First-principles data

r2SCAN meta-GGA gives the Ag2P2O7 (11-1) surface [C2/m] (top layer O, then O) a magnetization integrated within the sphere around each topmost Ag atom of 0.08 μ_B. r²SCAN with HSE06 band edges gives a Cd interstitial (Cd_i) in ordered Cd0.5Zn0.5S [Pna21] (growth conditions most conducive to defect formation) a defect formation energy at the valence band maximum (q = +2) of -1.11 eV and a defect formation energy at the valence band maximum (q = 0) of 3.25 eV. r2SCAN meta-GGA predicts that a dilute substitutional Hf impurity at the Ti site (Hf_Ti) in Ti8CN7 [Fm-3m] has an E_sol at the solubility limit of 0.32 eV and a volume change of 5.0 Å³ per solute atom. r²SCAN+U gives Mn2FeMoO6 [P1] a magnetic moment of 0.40 μB/atom.